{"formula": "half-Heusler TiPtSn", "case": "spin-paired calculation", "xc": "r2SCAN", "energy of formation [eV/atom]": -0.94}
{"formula": "enargite-type copper thiophosphate", "xc": "r²SCAN+D3", "energy of formation [eV/atom]": -0.37}
{"formula": "monoclinic CuNiF6", "sg": "P21/c", "xc": "r²SCAN+U", "energy of formation [eV/atom]": -1.75}
{"formula": "BiNiReO6", "sg": "Pna21", "xc": "r²SCAN+U", "energy of formation [eV/atom]": -1.61}
{"formula": "orthorhombic EuCuScTe3", "sg": "Cmcm", "xc": "HSE06", "energy of formation [eV/atom]": -1.31}
{"formula": "orthorhombic Li3Ni2H10", "sg": "Fmmm", "xc": "r2SCAN", "energy of formation [eV/atom]": -0.18}
{"formula": "LuAlCl6", "sg": "Pnn2", "xc": "r²SCAN+rVV10", "energy of formation [eV/atom]": -2.19}
{"formula": "monoclinic Sr4CaO5", "sg": "C2/m", "xc": "HSE06", "energy of formation [eV/atom]": -2.79}